Calculated properties

Q: What does DFT (PBEsol) give for an atomically thin sheet of Ta₂PdS₆ (+0.5% equibiaxial in-plane strain)?
A: The workfunction is 5.53 eV.

Q: What does rSCAN give for an atomically thin sheet of MoReSe₄ (at the lattice parameters of MoReS₄)?
A: The workfunction is 4.33 eV.

Q: What does DFT (PBE) give for an atomically thin sheet of TaWS₂Se₂ (remark: doubtful)?
A: The workfunction is 5.68 eV.

Q: What does r2SCAN+SOC give for an atomically thin sheet of LuTe₃ (remark: doubtful)?
A: The workfunction is 5.27 eV.

Task: estimate the hybrid DFT (HSE06) result for an atomically thin sheet of CrSe₂ (remark: not the ground state; doubtful: this k-mesh is coarse for a metal).
Answer: workfunction 6.49 eV

Q: What does optB88-vdW give for a sheet of HfSiTe (+0.5% biaxial strain in its plane)?
A: The workfunction is 5.01 eV.

Q: What does revPBE give for a sheet of HfSTe (on the lattice of ReSTe) (remark: doubtful)?
A: The workfunction is 3.77 eV.

Task: estimate the DFT (LDA) result for a sheet of TaTe2.
Answer: workfunction 5.12 eV

Task: estimate the optB86b-vdW result for an atomically thin sheet of PdTaNbS₆ (+2% equibiaxial in-plane strain).
Answer: workfunction 5.70 eV

Q: What does hybrid DFT (HSE06) give for an atomically thin sheet of FeS (remark: doubtful: this k-mesh is coarse for a metal)?
A: The workfunction is 4.87 eV.

Q: What does DFT (r2SCAN) give for an atomically thin sheet of TiMoSe₂Te₂ (at the lattice parameters of WMoSe₂Te₂)?
A: The workfunction is 4.67 eV.

Task: estimate the DFT (PBE) result for an atomically thin sheet of NbWS₄.
Answer: workfunction 5.88 eV

Task: estimate the DFT (PBEsol) result for an atomically thin sheet of HfMoS₄.
Answer: workfunction 6.19 eV

Q: What does DFT (PBEsol) give for a sheet of FeSbSe4 (remark: not the ground state)?
A: The workfunction is 5.10 eV.

Task: estimate the DFT (PBE) result for a sheet of AsNbTe4 (remark: doubtful).
Answer: workfunction 4.61 eV

Task: estimate the DFT (LDA) result for an atomically thin sheet of NbSSe (+4.5% in-plane uniaxial strain perpendicular to the shortest lattice vector, other dimensions fixed) (remark: doubtful).
Answer: workfunction 5.95 eV

Q: What does rSCAN give for an atomically thin sheet of WS₂?
A: The workfunction is 5.96 eV.

Task: estimate the DFT (PBE) result for an atomically thin sheet of VNbS₄.
Answer: workfunction 5.92 eV

Task: estimate the hybrid DFT (HSE06) result for an atomically thin sheet of MnFeP₂Se₆ (remark: doubtful: this k-mesh is coarse for a metal).
Answer: workfunction 5.02 eV

Q: What does hybrid DFT (HSE06) give for an atomically thin sheet of CuGaTe₂ (remark: doubtful: this k-mesh is coarse for a metal)?
A: The workfunction is 5.37 eV.

Task: estimate the WC result for an atomically thin sheet of TaSnS₂Se₂.
Answer: workfunction 5.46 eV

Task: estimate the DFT (LDA) result for an atomically thin sheet of TiSnSSe₃ (ε = +3% along the shortest lattice translation, zero transverse strain).
Answer: workfunction 5.97 eV

Q: What does DFT (r2SCAN) give for an atomically thin sheet of NbW₂S₅Se (remark: doubtful)?
A: The workfunction is 5.92 eV.

Q: What does DFT (r2SCAN) give for a sheet of VSe2 (+1.5% biaxial strain in its plane) (remark: not the ground state; doubtful)?
A: The workfunction is 5.49 eV.

Q: What does DFT (PBE) give for a sheet of CrMoO6 (on the lattice of WMoO6) (remark: doubtful)?
A: The workfunction is 8.08 eV.

Task: estimate the WC result for an atomically thin sheet of TiSSe (remark: doubtful).
Answer: workfunction 5.52 eV

Task: estimate the DFT (r2SCAN) result for an atomically thin sheet of HfMoTe₄.
Answer: workfunction 5.20 eV

Q: What does r2SCAN+rVV10 give for an atomically thin sheet of MoReTe₄?
A: The workfunction is 4.51 eV.

Q: What does DFT (PBEsol) give for an atomically thin sheet of Ge₄S₄Te₃Se (remark: doubtful)?
A: The workfunction is 4.54 eV.

Task: estimate the DFT (r2SCAN) result for an atomically thin sheet of Ge₄SSe₇ (remark: doubtful).
Answer: workfunction 5.86 eV

Q: What does DFT (PBEsol) give for an atomically thin sheet of Ta₂NiS₅?
A: The workfunction is 5.50 eV.

Q: What does optB88-vdW give for an atomically thin sheet of HfZrSn₂Se₈ (uniaxial Δa/a0 = +1.2%, with a the shortest lattice vector)?
A: The workfunction is 6.13 eV.